HSE06-D3(BJ)//r2SCAN+rVV10 with a ωB97M-V cluster correction predicts that the etch step (*C)2(*CH)CH + NF2(g) → (*C)2(*CH)C• + NHF2(g) (NF2• taking H) on diamond(100)-(2×1), with one H on each dimer atom (1.01 nm² cell) (remark: not checked against measurements) has an adsorption energy before reaction (negative if bound) of -0.09 eV and a reaction energy (from the separated reactants to the separated products) of 1.34 eV.
rev-vdW-DF2//r2SCAN+rVV10 gives the reaction Si3H8(g) → Si3H7* + H* (dissociative adsorption) at the two atoms of one dimer (bare Ge and bare Ge) on otherwise H-terminated Ge(001)-(2×1) (slab model with a 2.56 nm² lateral cell) (remark: not checked against measurements) an adsorption energy before reaction (negative if bound) of -0.56 eV and a reaction energy (from the separated reactants to the product) of -1.57 eV.
rev-vdW-DF2//r2SCAN+rVV10 predicts that the reaction GaMe3 → GaMe2* + Me* (dissociative adsorption) on bare monoclinic HfO2(-111) (1.31 nm² cell) (remark: not checked against measurements) has an adsorption energy before reaction (negative if bound) of -1.27 eV and a reaction energy (from the separated reactants to the product) of -0.97 eV.
rev-vdW-DF2//r2SCAN+rVV10 predicts that the reaction NH2* + H2O2 → OOH* + NH3 (surface group's replacement) on β-Si3N4(0001) terminated with 6.0 NH2 and 6.0 NH groups per nm² (simulation box cross-sectional area: 1.50 nm2) (remark: not checked against measurements) has an adsorption energy before reaction (negative if bound) of -0.64 eV, a reaction energy (from the separated reactants to the separated products) of -0.40 eV, a reaction energy (from the separated reactants to the separated products, at the best site found) of -0.69 eV, a reaction energy (from the separated reactants to the adsorbed products, before desorption) of -0.68 eV and a desorption energy of the gaseous product of 0.28 eV.
rev-vdW-DF2//r2SCAN+rVV10 gives the reaction Si-O-H* + SiCl4 → Si-O-SiCl3* + HCl (next cycle's ligand exchange; following O-H* + SiCl4 → O-SiCl3* + HCl and then O-SiCl3* + H2O → O-SiCl2(OH)* + HCl and then O-SiCl2(OH)* + H2O → O-SiCl(OH)2* + HCl and then O-SiCl(OH)2* + H2O → O-Si(OH)3* + HCl; the grafted Si is bonded to one O of the surface) on α-cristobalite SiO2(101) with 4.9 single silanols per nm² (1.63 nm² cell) (remark: not checked against measurements) an adsorption energy before reaction (negative if bound) of -0.42 eV, a reaction energy (from the separated reactants to the separated products) of -0.14 eV, a reaction energy (from the separated reactants to the separated products, at the best site found) of -0.53 eV, a reaction energy (from the separated reactants to the adsorbed products, before desorption) of -0.52 eV and a desorption energy of the gaseous product of 0.38 eV.
r2SCAN+rVV10 gives the etch step CCl4(g) → CCl3 (on 1 Ru) + Cl (on 1 Ru), where the CCl3 is held only through its Cl, with no bond from its C to the surface (CCl4 breaking its C-Cl bond) on RuO2 (110) surface, no adsorbates (periodic surface cell, 1.18 nm² in area) (remark: not checked against measurements; r2SCAN+rVV10's magnetism here may be an artefact) an adsorption energy before reaction (negative if bound) of -1.20 eV.
rev-vdW-DF2//r2SCAN+rVV10 predicts that the etch step (*O)Si(OH)3 + H2O(g) → *OH + Si(OH)4(g) (H2O breaking the last Si-O back bond; once the site has reacted with 2 H2O) on amorphous Si2N2O with 1.7 NH2, 3.4 OH and 3.4 NH per nm² (at the Si that starts bonded to O at 1.62, O at 1.62, O at 1.63 and O at 1.63 Å, whose 1.62 Å bond breaks, 1.18 nm² cell) (remark: not checked against measurements; one patch of a glass that a learned potential made; one site of one small amorphous model; the surface is metastable, as it has a lower form) has an adsorption energy before reaction (negative if bound) of -0.54 eV.
RPBE//r2SCAN+rVV10 predicts that the reaction ZnEt2 → ZnEt* + Et* (dissociative adsorption) on bare monoclinic ZrO2(-111) (simulation box cross-sectional area: 1.33 nm2) (remark: not checked against measurements) has an adsorption energy before reaction (negative if bound) of 0.53 eV, a reaction energy (from the separated reactants to the product) of 0.84 eV and a reaction energy (from the separated reactants to the product, at the best site found) of 0.66 eV.
HSE06-D3(BJ)//r2SCAN+rVV10 gives the reaction O-H* + Ni(acac)2 → O-Ni(acac)* + Hacac (first ligand exchange) on hydroxyl-covered α-Al2O3(0001) surface bearing 15.3 bridging OH groups nm⁻² (slab model with a 1.37 nm² lateral cell) (remark: not checked against measurements; a structure isn't fully relaxed) an adsorption energy before reaction (negative if bound) of -1.85 eV.
HSE06-D3(BJ)//r2SCAN+rVV10 predicts that the ligand transfer F* + CF3COOH → CF3COO* + HF, which hands CF3COO to a top Zn atom (originally bonded to 4 F and 1 O) on fluorinated wurtzite ZnO (10-10) surface with an F coverage of 11.9 nm⁻² (periodic surface cell, 1.34 nm² in area) (remark: not checked against measurements; the surface is metastable, as it has a lower form) has an adsorption energy before reaction (negative if bound) of -0.89 eV, a reaction energy (from the separated reactants to the adsorbed products, before desorption) of -0.53 eV and a reaction energy (from the separated reactants to the separated products, in the surface's lowest form found) of -0.25 eV.
HSE06-D3(BJ)//r2SCAN+rVV10 predicts that the etch step *GaCl + Cl2(g) → *GaCl-Cl + Cl (on 1 P), where Cl is shared with Ga (Cl2 splitting its Cl-Cl bond; once the site has reacted with 1 Cl2) on bare (110)-oriented GaP substrate (simulation box with 1.25 nm² in-plane area) (remark: not checked against measurements) has an adsorption energy before reaction (negative if bound) of -0.52 eV and a reaction energy (from the separated reactants to the product) of -2.02 eV.
rev-vdW-DF2//r2SCAN+rVV10 predicts that the reaction Mg(C5H5)2(g) → MgC5H5* + C5H5* (dissociative adsorption; MgC5H5 goes to the N atom and C5H5 to the Al atom) at two top atoms that face each other across a trough (bare Al and bare N) on clean AlN (11-20) facet (slab model with a 1.07 nm² lateral cell) (remark: not checked against measurements; crowded by its periodic images) has an adsorption energy before reaction (negative if bound) of -1.81 eV.